Compound  Symmetry  Theory  Average volume per atom [Å^3/atom]
ZrTiNb2Si2  P4mm, #99  GGA-PBEsol  17